Computed values

| formula | space group | case | theory | result |
|---|---|---|---|---|
| Cr2TiO6 | P42/mnm | - | r2SCAN+U | calculated density 4.66 g/cc; energy above the lowest-energy combination of other phases 51 meV per atom; D(EF) 0.19 per eV per atom |
| AuZn2Bi | P21/m | - | r2SCAN+rVV10 | calculated density 10.92 g/cc; energy above the lowest-energy combination of other phases 25 meV per atom; D(EF) 0.21 per eV per atom |
| CrAuAl₂ | Cmmm, orthorhombic | - | DFT-r2SCAN | calculated density 7.55 g/cc; energy above the lowest-energy combination of other phases 30 meV per atom; cohesive energy (E_coh) 3.86 eV atom⁻¹; D(EF) 0.27 per eV per atom |
| Li4Cd2InVS8 | P2 | - | DFT-r2SCAN | calculated density 3.13 g/cc; energy above the lowest-energy combination of other phases 26 meV per atom; cohesive energy (E_coh) 3.53 eV atom⁻¹ |
| SrAuSb | F-43m, cubic | - | r2SCAN+rVV10 | calculated density 7.96 g/cc; energy above the lowest-energy combination of other phases 149 meV per atom; cohesive energy (E_coh) 3.70 eV atom⁻¹; D(EF) 0.01 per eV per atom |
| Th₂Mn₃Co | P6₃/mmc, hexagonal | - | DFT-r2SCAN | calculated density 10.09 g/cc; energy above the lowest-energy combination of other phases 85 meV per atom; cohesive energy (E_coh) 4.42 eV atom⁻¹; D(EF) 0.69 per eV per atom |
| RhInSb₂ | P2₁/c, monoclinic | - | r2SCAN+rVV10 | calculated density 8.42 g/cc; energy above the lowest-energy combination of other phases 135 meV per atom; cohesive energy (E_coh) 3.80 eV atom⁻¹; D(EF) 0.36 per eV per atom |
| MgHf | P-3m1, trigonal | non-spin-polarized | DFT-r2SCAN | calculated density 7.44 g/cc; cohesive energy (E_coh) 4.00 eV atom⁻¹; D(EF) 0.538 per eV per atom |
| CrFe₃B₃ | Pnma, orthorhombic | - | DFT-r2SCAN | calculated density 6.85 g/cc; energy above the lowest-energy combination of other phases 45 meV per atom; cohesive energy (E_coh) 5.41 eV atom⁻¹; D(EF) 0.41 per eV per atom |
| Cu₂ScO₂F | Pnna, orthorhombic | non-spin-polarized | DFT-r2SCAN | calculated density 4.90 g/cc; cohesive energy (E_coh) 5.23 eV atom⁻¹ |
| Zn₂GaSbN₄ | Pna2₁, orthorhombic | - | r2SCAN+rVV10 | calculated density 6.36 g/cc; energy above the lowest-energy combination of other phases 3 meV per atom; cohesive energy (E_coh) 3.77 eV atom⁻¹ |
| BaCuB2O5 | C2 | - | r2SCAN+U | calculated density 4.24 g/cc; energy above the lowest-energy combination of other phases 13 meV per atom |
| SrIn₃ | P6₃/mmc, hexagonal | non-spin-polarized | DFT-r2SCAN | calculated density 6.20 g/cc; cohesive energy (E_coh) 2.68 eV atom⁻¹; D(EF) 0.572 per eV per atom |
| BaAgZnO₃ | C2/m, monoclinic | - | DFT-r2SCAN | calculated density 6.61 g/cc; energy above the lowest-energy combination of other phases 144 meV per atom; cohesive energy (E_coh) 3.97 eV atom⁻¹; D(EF) 0.05 per eV per atom |
| Fe₄Rh₃Pt | I4/mmm, tetragonal | - | DFT-r2SCAN | calculated density 11.20 g/cc; energy above the lowest-energy combination of other phases 50 meV per atom; cohesive energy (E_coh) 5.29 eV atom⁻¹; D(EF) 0.64 per eV per atom |
| PtGeF₆ | Fm-3m, cubic | - | DFT-r2SCAN | calculated density 4.94 g/cc; energy above the lowest-energy combination of other phases 112 meV per atom; cohesive energy (E_coh) 3.77 eV atom⁻¹ |